Au₃Lu₃Sb₄ [No. 220], temperature: 600, bands: hse06, doping: 19
functional: r2SCAN's bands fitted to HSE06's (without spin-orbit coupling)
input band gap at the HSE06 level (below zero for overlapping bands): 1.00 eV

Ga6S7 [P21/m]
functional: r²SCAN
V/N: 20 A^3/atom

CaSrO₂ [No. 123]
functional: r²SCAN
V/N: 16 A^3/atom

GaCo₄Mn₃ [No. 139]
functional: r²SCAN
D_calc: 8.54 g/cm^3
energy relative to competing phases: 44 meV per atom
crystal binding energy relative to isolated atoms: 4.08 eV per atom
density of states at the Fermi level: 0.62 per eV per atom

MgGeAs2 [I-42d], bands: hse06, direction: fastest, kelvin: 300, field: 100, length: 50, height: 0.55
functional: ensemble Monte Carlo (on r2SCAN's valleys corrected by HSE06, with an input set by hand)
remark: with an input chosen by hand
mean electron velocity over the first 50 nm of travel (E = 100 kV/cm): 3.93 10⁷ cm/s
μe along the field (Monte Carlo): 3600 cm²/Vs

Li3PrS3 [R-3]
functional: r²SCAN
formation energy per atom: -1.8 eV per atom

ZrPbO₄ [No. 88]
functional: a learned potential, harmonic, on a structure that the potential relaxed and DFT didn't
wavenumber of the lowest-lying q = 0 optical phonon computed with an ML potential (negative for an unstable mode): 47 cm⁻¹
ω_max(Γ) (MLIP, no LO-TO splitting): 691 cm⁻¹
lowest cell-doubling zone-boundary phonon frequency (MLIP, imaginary modes shown as negative): 15 cm⁻¹
most negative phonon frequency (MLIP, 0 if no imaginary modes): 0 cm⁻¹
phonon ω_max (MLIP): 723 cm⁻¹
mean phonon frequency ⟨ω⟩ (MLIP): 349 cm⁻¹

Zn₂HgMgS₄ [No. 121]
functional: AMSET (on r2SCAN's bands)
photodiode electron mobility μn: 133.9 cm²/Vs
hole mobility in the photodiode: 13.1 cm²/Vs

Ba2Cu2S3 [C2/m], (10-1) surface
functional: r²SCAN
surface formation energy: 0.4 J m-2

ilmenite-type zinc metatitanate [No. 148], temperature: 300
functional: Boltzmann equation in the hybrid HSE06
orientationally averaged κph at room temperature from the BTE with HSE06 force constants: 5.55 W/(m·K)
lattice contribution to the thermal conductivity at room temperature, minimized over direction (Boltzmann equation, HSE06 hybrid functional): 4.76 W/(m·K)
ratio of maximum to minimum directional lattice thermal conductivity at room temperature from the Boltzmann transport equation with HSE06: 1.25
average phonon broadening relative to mode frequency at room temperature from the BTE with the HSE06 hybrid functional: 3.48 %
off-diagonal share of the lattice thermal conductivity at room temperature in an HSE06 BTE calculation: 10.85 %

Sr2Ir [Fm-3m]
functional: r²SCAN
transparency bandwidth above the lowest plasmon energy: 0.24 eV
width of the energy window where the principal components of Re ε differ in sign: 0.00 eV
metric chroma (C*): 19
CIELAB L*: 65.5
CIELAB a*: 19
CIELAB b*: -5

Ba4Sr8Ca [R-3m]
functional: r2SCAN+rVV10
rigidity modulus: 7 GPa
E: 18 GPa

InSc₂S₄(310) surface [No. 227]
functional: r²SCAN
electron work function: 4.1 eV

AlCo₄Fe₃ [No. 123]
functional: r²SCAN
rigidity modulus: 122 GPa
E: 304 GPa

Sb8Se3 [R-3m], (01-15) surface
functional: r2SCAN+D4
surface formation energy: 0.4 J m-2

CrCa₃S₅(11-20) surface [No. 193]
functional: r²SCAN
electron work function: 3.7 eV